DFT results

We ran RPBE ΔSCF on r²SCAN+rVV10 geometries on a surface Pt atom (bonded to 9 Pt, and to Co of the adsorbate; level with the adsorbate-free surface's top heavy atom) beside the adsorbed product of the step CCTBA → CO* + C11H10Co2O5* (CCTBA dissociates at its Co-C bond) on adsorbate-free Pt (111) facet (areal coverage of 0.94 per square nanometer) (remark: its lab check passed, but had no case like this; the program warned about the relaxation's electronic state; the product may have lower forms) and found that its core-level Pt 4f7/2 binding energy (from the Fermi level, calibrated to one measured line) is 70.94 eV and its core-level Pt 4f7/2 binding-energy shift (relative to the substrate's own line) is -0.12 eV.